Suzuki-type Li6MgBr8 (space group Fm-3m, No. 225) | HSE | net magnetic moment μ: 0.00 μB per atom
orthorhombic Sc4HfN5 (space group Immm, No. 71) | r²SCAN | net magnetic moment μ: 0.00 μB per atom
monoclinic La4Mg3Co2 (space group P2/m, No. 10) | r²SCAN (remark: the magnetic order is undecided) | net magnetic moment μ: 0.00 μB per atom
hexagonal CaY4Ge3O13 (space group P6_3, No. 173) | r²SCAN | net magnetic moment μ: 0.00 μB per atom
orthorhombic Na2SiO3 (space group Cmc2_1, No. 36) | r2SCAN+rVV10 | net magnetic moment μ: 0.00 μB per atom
orthorhombic Hf3SnO8 (space group Immm, No. 71) | r2SCAN+rVV10 | net magnetic moment μ: 0.00 μB per atom
orthorhombic Tc2CoSn3 (space group Cmmm, No. 65) | r²SCAN | net magnetic moment μ: 0.00 μB per atom
orthorhombic Y2Cu2O5 (space group Pnma, No. 62) | r2SCAN+U | net magnetic moment μ: 0.00 μB per atom
HfNiSi (space group Pnma) | r²SCAN | net magnetic moment μ: 0.00 μB per atom
La2PSe (space group R-3m) | r²SCAN | net magnetic moment μ: 0.00 μB per atom
Sm2Pd4Ga3 (space group Cmce) | r²SCAN (remark: 4f moments left out) | net magnetic moment μ: 0.00 μB per atom
tetragonal AgCuAl2S4 (space group I-4, No. 82) | r²SCAN | net magnetic moment μ: 0.00 μB per atom
tetragonal SrAg2O2 (space group I4_1/amd, No. 141) | r²SCAN | net magnetic moment μ: 0.00 μB per atom
trigonal Sr6N3I2Br (space group P-3m1, No. 164) | r²SCAN | net magnetic moment μ: 0.00 μB per atom
tetragonal PrGeSi (space group I4_1md, No. 109) | r²SCAN (remark: 4f moments left out) | net magnetic moment μ: 0.00 μB per atom
trigonal Ba6Rh2Au (space group P-31m, No. 162) | r²SCAN | net magnetic moment μ: 0.00 μB per atom